First-principles data

[r2SCAN+rVV10] substrate-free Hf0.5Zr0.5O2 film with a thickness of 8 cation layers, cut parallel to the (011) plane of the polar Pca21 crystal, polar c axis, alternating Hf and Zr planes, under -3% biaxial strain, clean surfaces (remark: not checked against measurements; it may have no barrier to the lower form; only metastable): mean bond length of O bound to 2 cations (at the polarization's positive face) = 2.01 Å, mean Bader charge of O bound to 2 cations (at the polarization's positive face) = -1.28 e, mean bond length of O bound to 3 cations (at the polarization's positive face) = 2.16 Å, mean Bader charge of O bound to 3 cations (at the polarization's positive face) = -1.34 e